Simulation summary

1. tetragonal NbAs(001) on a cubic ZnAl₂O₄(100) substrate: r2SCAN+rVV10 with HSE06 band edges (remark: this method failed a lab check: a barrier's change between two metals on one substrate) ΦBn 2.28 eV, ΦBp 3.76 eV
2. bcc W(100) covered by monoclinic Ta₂O₅(111): r2SCAN+rVV10 (remark: an idealized interface; this method failed its lab check) clamped-ion inverse interface capacitance -2.4 m²/F, added EOT (electronic response only) -0.8 Å
3. AlSb–In₀.₇₅Ga₀.₂₅As₀.₅₆₂₅Sb₀.₄₃₇₅ heterointerface on a (110) GaSb substrate: HSE06 with spin–orbit coupling conduction-band offset (second layer minus the first layer) -1.085 eV, valence-band offset (first layer minus the second layer) -0.152 eV, calculated bandgap of the first layer 1.433 eV, calculated bandgap of the second layer 0.197 eV
4. Al₀.₈₁₂₅Ga₀.₁₈₇₅P–Zn₀.₇₅Mg₀.₂₅S heterointerface on a (110) In₀.₀₆₂₅Ga₀.₉₃₇₅P substrate: HSE06 with spin–orbit coupling (remark: this method failed a lab check: barrier for electrons) conduction-band offset (second layer minus the first layer) 0.286 eV